At the r2SCAN level, Co₂Sn₃ in P6₃/mmc shows an average spin moment ms per Co site including the moments it induces of 0.86 μ_B.
According to r²SCAN+SOC, PbFCl-type SrClF has a r²SCAN bandgap including SOC of 6.47 eV.
According to r²SCAN+U, Cr(Se₂O₅)(HSeO₃) in P2₁/c has a conduction-band density-of-states effective mass of 5.6 mₑ, a conduction-band effective DOS at 300 K of 3.4e+20 cm⁻³, an energy difference from the first conduction band to the next with the same spin of 0.10 eV, a mh of 14 mₑ, a valence band DOS mass of 12 mₑ and a NV (300 K) of 1e+21 cm⁻³.
At the r2SCAN level, Ac₂AlRhO₆ in Fm3̄m shows a dNN(Al–O) of 1.90 Å, a dNN(Rh–O) of 2.03 Å and a dNN(Ac–O) of 2.78 Å.
At the r2SCAN level, Ti₃MnRh₂Ga₃ in P6̄2m (remark: metallic, and in good metals electrons carry most of the heat) shows a K/G of 2.38, a compressional wave velocity of 5.84 km/s, a vt of 3.03 km/s, a mean sound velocity vm of 3.39 km/s, a Debye temperature of 415 K and a minimum phonon thermal conductivity of 1.1 W/m-K.
At the r2SCAN level, Ba2Ag5GaAl4 in Amm2 shows an average Bader volume of Ba of 28.4 Å^3, an average Bader volume of Ag of 26.8 Å^3, an average Bader volume of Ga of 22.6 Å^3 and an average Bader volume of Al of 12.9 Å^3.
According to HSE06, C₁₄H₂₈CdN₂O₁₂S₂ in P1̄ has a calculated Eg (direct) of 5.21 eV and a calculated Eg (with SOC) of 5.20 eV.
According to r2SCAN, Sc₄CuAu₂Zn in R3̄m has an E_form of -0.60 eV per atom.
At the r²SCAN+rVV10 level, (NH₄)₂CO₃·H₂O in Pnma shows an average Bader volume of C of 3.6 Å^3, an average Bader volume of H of 2.3 Å^3, an average Bader volume of O of 17.6 Å^3 and an average Bader volume of N of 17.3 Å^3.
At the r²SCAN shifted to the HSE06 gap level, BaGa₂Si₂O₈ in P2₁/c shows a refractive index extrapolated to infinite wavelength of 1.61, an electronic dielectric constant of 2.59, a real refractive index (589 nm) of 1.62, a Δn(λ → ∞) of 0.010, a 589 nm birefringence of 0.010 and a νd of 65.
According to r²SCAN+rVV10, C₅H₁₂BaCl₂O₁₁P₂ in C2/m has a m* of holes at 5° from the normal to (001) of 47 mₑ.
At the r2SCAN level, HfZr₂N₃ in P3̄m1 shows a Re(ε) at 633 nm of -15 and an imaginary dielectric function ε2(633 nm) of 1.8.
According to r2SCAN, Hf₂PdCu₃Al₂ in P3m1 has a reflectivity (450 nm) of 47 %, a reflectivity (550 nm) of 47 %, a reflectivity (633 nm) of 48 % and a reflectivity (650 nm) of 48 %.
According to r2SCAN, HfZr6Zn in Pm-3 has a volume-normalised absorption cross-section of a small spherical particle in water over 400–700 nm of 16 μm²/μm³ and a volume-normalised absorption cross-section of a small spherical particle in water over 700–1350 nm of 3.6 μm²/μm³.
According to r2SCAN, La₂RhPtZn₄ in Amm2 has a 5d-projected local density of states at the Fermi level per eV per lanthanum atom of 0.71, a 4f-projected local density of states at the Fermi level per eV per lanthanum atom of 0.11, a 4d-projected local density of states at the Fermi level per eV per rhodium atom of 0.33, a 5d-projected local density of states at the Fermi level per eV per platinum atom of 0.13 and a 3d-projected local density of states at the Fermi level per eV per zinc atom of 0.008.
According to HSE06, SrPuH₂Cl₈ in C2/m has a calculated Eg (direct) of 2.65 eV.